With HSE06 hybrid DFT, we obtain for LaYV2O8 in No. 82 a D_calc of 5.042 g cm⁻³, a mean nearest-neighbor separation of 1.828 Å, a lattice parameter a of 5.101 Å, a c lattice constant of 11.58 Å, a mean bond length at the Y site for 8-fold coordination of 2.405 Å and a mean bond length at the La site for 8-fold coordination of 2.492 Å.

Calculations on In2SbPS6 in No. 31 with DFT (PBEsol) yield a D_calc of 4.175 g cm⁻³, a mean nearest-neighbor separation of 2.432 Å, a lattice parameter a of 3.733 Å, a b-axis lattice constant of 8.974 Å, a c lattice constant of 13.65 Å and a ⟨dNN⟩ (P site, 6-fold coordination) of 2.672 Å.

With r2SCAN meta-GGA, we obtain for Sc4Au6CuAg in No. 107 a D_calc of 11.81 g cm⁻³, a mean nearest-neighbor separation of 2.825 Å, a lattice parameter a of 4.981 Å, a c lattice constant of 17.38 Å, a mean bond length at the Ag site for 10-fold coordination of 2.874 Å and a mean bond length at the Cu site for 10-fold coordination of 2.860 Å.

With r2SCAN meta-GGA, we obtain for NbTi3C2N2 in No. 139 a D_calc of 5.921 g cm⁻³, a mean nearest-neighbor separation of 2.143 Å, a lattice parameter a of 4.331 Å, a c lattice constant of 8.629 Å and a ⟨dNN⟩ (Nb site, 6-fold coordination) of 2.176 Å.